Calculated properties

the gas-phase reaction RuCp2 + Si(OH)4 → Ru(OSi(OH)3)Cp + CpH (second reactant: a molecular model of a silanol, in a model with no Si-H; surface modeled: silica) was studied in ωB97X-D3(BJ), where its entropy of activation at 298 K with respect to the free reactants (singlet channel, 1 bar standard state) equals -156.6 J/(mol K) and its ZPE(TS) − ΣZPE(isolated reactants) for the singlet path equals -9.9 kJ mol⁻¹. Within ωB97X-D3(BJ), the gas-phase reaction Si(CH3)3(OCH3) + cyclo[OSiH2OSiH2OSiH2] → Si(CH3)3(OSiH2OSiH2OSiH2OCH3) (second reactant: a molecular model of a siloxane ring of three Si; surface modeled: silica) is found to have an entropy of activation at 298 K with respect to the free reactants (singlet channel, 1 bar standard state) of -204.3 J/(mol K) and a ZPE(TS) − ΣZPE(isolated reactants) for the singlet path of 9.8 kJ mol⁻¹. Within ωB97X-D3(BJ), the gas-phase reaction SiCl3(CH2CH2CH3) + cyclo[OSiH2OSiH2OSiH2OSiH2] → SiCl2(CH2CH2CH3)(OSiH2OSiH2OSiH2OSiH2Cl) (second reactant: a molecular model of a siloxane ring of four Si; surface modeled: silica) is found to have an entropy of activation at 298 K with respect to the free reactants (singlet channel, 1 bar standard state) of -220.8 J/(mol K) and a ZPE(TS) − ΣZPE(isolated reactants) for the singlet path of 7.0 kJ mol⁻¹. the gas-phase reaction SiCl(CH3)3 + cyclo[OSiH2OSiH2] → Si(CH3)3(OSiH2OSiH2Cl) (second reactant: a molecular model of a siloxane ring of two Si; surface modeled: silica) was studied in ωB97X-D3(BJ), where its entropy of activation at 298 K with respect to the free reactants (singlet channel, 1 bar standard state) equals -167.6 J/(mol K) and its ZPE(TS) − ΣZPE(isolated reactants) for the singlet path equals 5.1 kJ mol⁻¹. Within ωB97X-D3(BJ), the abstraction reaction RuF5 + H → RuF4 + HF in the gas phase is found to have an activation entropy at 298 K and 1 bar (from separated reactants, quintet path) of -102.2 J/(mol K) and a zero-point contribution to the activation enthalpy (from separated reactants, quintet path) of 9.0 kJ/mol. the gas-phase reaction MoCl5 + HOSiH2OSiH2OH → Mo(OSiH2OSiH2OH)Cl4 + HCl (second reactant: a molecular model of a pair of neighbouring silanols; surface modeled: silica) was studied in ωB97X-D3(BJ), where its S(TS) − S(separated reactants) at 298 K and 1 bar on the doublet spin surface equals -205.0 J/(mol K) and its ZPE contribution to ΔH‡ relative to the separated reactants on the doublet surface equals -8.8 kJ mol⁻¹. Within ωB97X-D3(BJ), the gas-phase proton-transfer reaction Rh(CH2CHCH2)3 + H2O2 → Rh(CH2CHCH2)2(OOH) + CH3CHCH2 is found to have an entropy of activation at 298 K with respect to the free reactants (singlet channel, 1 bar standard state) of -174.5 J/(mol K) and a ZPE(TS) − ΣZPE(isolated reactants) for the singlet path of -6.3 kJ mol⁻¹. Within ωB97X-D3(BJ), the oxidative addition step Ir(acac)(CO)2 (g) + SiH2Cl2 (g) → Ir(SiH2Cl)(acac)Cl(CO)2 (g) (acac: acetylacetonate) is found to have an entropy of activation at 298 K with respect to the free reactants (singlet channel, 1 bar standard state) of -185.6 J/(mol K) and a ZPE(TS) − ΣZPE(isolated reactants) for the singlet path of 2.5 kJ mol⁻¹.